DFT results

α-cristobalite SiO2(101) surface with 4.9 single silanol groups per nm², band of the O-H stretch of weakly hydrogen-bonded OH bonded to Hf and Si (one mode per cell) at the reacting site after the step Ga-O-H* + HfCl4 → Ga-O-HfCl3* + HCl (earlier: GaMe3 binds at O-H and loses Me as CH4, then H2O replaces the grafted group's Me with OH, releasing CH4 (twice)), 1.6 nm² cell; DFT (PBEsol) (remark: not checked against measurements; another conformer than in r2SCAN+rVV10; the product may have lower forms); infrared intensity (per cell, field normal to the surface) 28 km/mol